crystal	space group	case	functional	remark	result
Cl1 Li6 O5 P1	F4̄3m	neutral chlorine self-interstitial (Clᵢ), 52-atom cell, from the pure elements	hybrid DFT (HSE06)	doubtful: it includes the strain energy of another functional's geometry	E_f 6.85 eV
ordered CuCNTe₀.₂₅Se₀.₂₅S₀.₅	Cm	-	MACE-MPA-0 (machine-learned potential)	-	isotropic shear modulus μ (Hill approximation) 8.40 GPa; VRH Young's modulus 23.38 GPa; highest Γ-point phonon frequency of the simulation cell 2256 cm⁻¹; E_mix (ref. Cu₂C₂N₂SeS and Cu₂C₂N₂TeS, both Pm) 2.901 meV/atom; VRH Poisson's ratio 0.391; longitudinal wave velocity of the polycrystalline aggregate 3.771 km/s
Ag2 Bi2 O2 S1 Se1	P4mm	-	r2SCANh	-	calculated largest gap near EF 1.310 eV; calculated ε(lowest unoccupied) − ε(highest occupied) 1.310 eV
Co1 Pt2 Rh12	I4/m	-	hybrid DFT (HSE06)	-	cell volume per atom 13.7 Å³ per atom
ordered In₀.₇₅Al₀.₂₅P₀.₅As₀.₅	Amm2	germanium-on-arsenic substitution (Ge_As), 1 in 8	DFT-PBEsol	-	calculated largest gap near EF 0.341 eV; calculated ε(lowest unoccupied) − ε(highest occupied) 0.000 eV
NaFeO6I	P312	(11-20) surface, 10.0 Å film	HISS	-	ionization potential 9.30 eV
Al2 La1 Y4	-	slab cut parallel to the (112̄0) plane, about 8 Å thick (on the ordered crystal's own axes), with Cd for the outermost Al	DFT (r2SCAN)	-	DOS within ~0.2 eV of EF 1.117 states/eV per atom
Hf1 S2 Se2 V1	Pm	2D form, 2 layers	vdW-DF2	doubtful	E_vac − EF 6.00 eV
1T-NbS₂	-	antimony-on-sulfur substitution (Sb_S), 1 in 18	SCAN+rVV10	-	DOS within ~0.4 eV of EF 0.467 states/eV per atom
C1 Mg1 N2	R3̄m	(112̄0) slab, 8.2 Å film	MGGAC	-	ionization potential 5.69 eV
Al1 Au8	C2/m	-	DFT (r2SCAN)	-	formation enthalpy -0.10 eV atom⁻¹
Al1 Au1 Cu2 S4	I4̄2m	neutral aluminum-site vacancy (V_Al), 32-atom cell	DFT (r2SCAN)	-	average outward breathing displacement of the defect's nearest neighbours -0.033 Å; largest atomic shift in the host crystal 0.259 Å